DFT results

According to r2SCAN on r2SCAN+rVV10 geometries, a C atom (in C7H11HfO2; bonded to 3 H and O) of the adsorbed product of the step O-Hf(MeCp)2(OMe)* + H2O → O-Hf(MeCp)(OH)(OMe)* + MeCpH (earlier: Hf(MeCp)2Me(OMe) binds at O-H and loses Me as CH4) on hydroxylated α-cristobalite SiO2(101) (single silanols, 4.9 OH/nm²) (coverage 0.61 × 10¹⁴ cm⁻²) (remark: the product may have lower forms) has a ground-state QTAIM charge of C of 0.46 e, a final-state Bader charge of C, including the core-hole charge of -0.55 e and a change in adsorbate Bader electron population from the ground state to the core-hole state (overestimates electron transfer) of 0.08. According to r2SCAN on r2SCAN+rVV10 geometries, a C atom (in C8H10O2Ru; bonded to 3 H and C; one of 2 alike) of reacted tricarbonyl(2,3-dimethylbutadiene)ruthenium (split into C8H10O2Ru (on Mo) and CO (on Mo)) on clean Mo(110) (coverage 0.89 × 10¹⁴ cm⁻²) (remark: other products may be lower) has a ground-state QTAIM charge of C of 0.01 e and a range (max − min) of C 1s shifts over like atoms in the initial-state approximation of 0.07 eV. According to r2SCAN on r2SCAN+rVV10 geometries, a C atom (in C5H7O2; bonded to O and 2 C; one of 2 alike) of reacted acetylacetone (enol) (split into C5H7O2 (on Hf) and H (on O)) on bare monoclinic HfO2(-111) (coverage 0.76 per nm²) (remark: other products may be lower) has a ground-state QTAIM charge of C of 0.75 e and a range (max − min) of C 1s shifts over like atoms in the initial-state approximation of 0.09 eV. At the r2SCAN on r2SCAN+rVV10 geometries level, a C atom (bonded to 2 O and C, and to Ir of the surface) of intact adsorbed CF3COOH on clean Ir(111) (coverage 0.98 × 10¹⁴ cm⁻²) shows a ground-state QTAIM charge of C of 0.96 e, a final-state Bader charge of C, including the core-hole charge of 0.06 e and a change in adsorbate Bader electron population from the ground state to the core-hole state (overestimates electron transfer) of 0.80. According to r2SCAN on r2SCAN+rVV10 geometries, a C atom (in C3H7O; bonded to 3 H and C; one of 2 alike) of reacted acetone (turned into C3H7O (with H from the slab, on Si)) on Si(100)-(2×1), with one OH and one H on each dimer, and every OH on the same side of the row (coverage 0.85 per nm²) (remark: other products may be lower) has a ground-state QTAIM charge of C of 0.06 e, a final-state Bader charge of C, including the core-hole charge of -1.08 e and a change in adsorbate Bader electron population from the ground state to the core-hole state (overestimates electron transfer) of 0.12. At the r2SCAN on r2SCAN+rVV10 geometries level, a C atom (in C8H10O2Ru; bonded to 3 C and Ru; one of 2 alike) of the adsorbed product of the step Ru(dmbd)(CO)3 → Ru(dmbd)(CO)2* + CO* (dmbd = 2,3-dimethylbutadiene) on Ru(0001) slab with an ordered (2×2) overlayer of O adatoms in threefold hcp positions (¼ monolayer) (coverage 0.99 × 10¹⁴ cm⁻²) (remark: the product may have lower forms) shows a ground-state QTAIM charge of C of -0.12 e, a final-state Bader charge of C, including the core-hole charge of -1.21 e and a change in adsorbate Bader electron population from the ground state to the core-hole state (overestimates electron transfer) of 0.87. According to r2SCAN on r2SCAN+rVV10 geometries, a C atom (bonded to 3 H and O) of intact adsorbed MeOH on clean W(110) (coverage 0.88 × 10¹⁴ cm⁻²) has a ground-state QTAIM charge of C of 0.42 e, a final-state Bader charge of C, including the core-hole charge of -0.66 e and a change in adsorbate Bader electron population from the ground state to the core-hole state (overestimates electron transfer) of 0.45. At the r2SCAN meta-GGA level, C on O's site next to Ge on Al's site in alpha-Al2O3 (R-3c) (charge -1, atom: C with 1 Ge at 1.78 Å and 3 Al at 1.86 to 1.93 Å, part of the defect) shows a C Bader charge q (ground state) of -2.31 e. According to r2SCAN meta-GGA, the point defect Ta_i in 4H-SiC (4H polytype, charge +3, atom: C with 3 Si at 1.86 to 1.98 Å and 1 Ta at 1.93 Å, 1.9 Å from the defect) has a C Bader charge q (ground state) of -2.19 e and a Bader charge difference Δq of C (defective minus pristine crystal) of 0.54 e. According to r2SCAN on r2SCAN+rVV10 geometries, a C atom (in C9H17N2O3Zr; bonded to H, 2 C and Zr; C-C 1.39 to 1.41 Å, C-Zr 2.55 Å) of the adsorbed product of the step O-Zr(C5H5)(NMe2)2* + O3 → O-Zr(NMe2)2(C5H5O3)* (earlier: ZrCp(NMe2)3 binds at O-H and loses NMe2 as HNMe2) on hydroxylated monoclinic ZrO2(-111), with 4.5 bridging OH per nm² (coverage 0.75 per nm²) (remark: the product may have lower forms) has a ground-state QTAIM charge of C of -0.20 e, a final-state Bader charge of C, including the core-hole charge of -1.26 e and a change in adsorbate Bader electron population from the ground state to the core-hole state (overestimates electron transfer) of 0.20. At the r2SCAN on r2SCAN+rVV10 geometries level, a C atom (bonded to 3 H and C; C-C 1.49 Å; the higher in binding energy of 2 such; one of 2 alike) of gaseous pentamethylcyclopentadiene (C5Me5H) (free gas-phase molecule) shows a ground-state QTAIM charge of C of -0.01 e and a final-state Bader charge of C, including the core-hole charge of -1.13 e. At the r2SCAN meta-GGA level, the point defect C_i in Ti (P63/mmc) (most stable position, C coordination: 6 Ti) shows a C Bader charge of -2.19 e and a Bader atomic volume of carbon of 13.1 Å3. At the r2SCAN on r2SCAN+rVV10 geometries level, a C atom (bonded to O and 2 C, and to O of the surface) of intact adsorbed hexafluoroacetylacetone (enol) on bare amorphous InGaZnO4 (coverage 0.86 per nm²) (remark: one small patch, and a learned potential made the glass; at best metastable, as a reacted form is lower; a bond of the surface opens) shows a ground-state QTAIM charge of C of 1.08 e, a final-state Bader charge of C, including the core-hole charge of -0.02 e and a change in adsorbate Bader electron population from the ground state to the core-hole state (overestimates electron transfer) of 0.72. At the r2SCAN on r2SCAN+rVV10 geometries level, a C atom (bonded to H, O and C, and to Ti of the surface) of intact adsorbed MeCHO on pristine TiN (100) facet (coverage 0.86 × 10¹⁴ cm⁻²) shows a ground-state QTAIM charge of C of 0.25 e, a final-state Bader charge of C, including the core-hole charge of -0.59 e and a change in adsorbate Bader electron population from the ground state to the core-hole state (overestimates electron transfer) of 0.60. According to r2SCAN on r2SCAN+rVV10 geometries, a C atom (bonded to 2 O and C) of intact adsorbed tBuCOOH on clean Cu(111) (coverage 1.14 × 10¹⁴ cm⁻²) has a ground-state QTAIM charge of C of 1.55 e, a final-state Bader charge of C, including the core-hole charge of 0.37 e and a change in adsorbate Bader electron population from the ground state to the core-hole state (overestimates electron transfer) of 0.91. According to r2SCAN on r2SCAN+rVV10 geometries, a C atom (in C10H9Ru; bonded to H and 2 C, and to Ru of the surface) of reacted RuCp2 (split into C10H9Ru (on Al and Ru) and H (on Ru)) on pristine RuAl (110) facet (coverage 1.00 × 10¹⁴ cm⁻²) (remark: other products may be lower) has a ground-state QTAIM charge of C of -0.11 e, a final-state Bader charge of C, including the core-hole charge of -1.15 e and a change in adsorbate Bader electron population from the ground state to the core-hole state (overestimates electron transfer) of 0.89.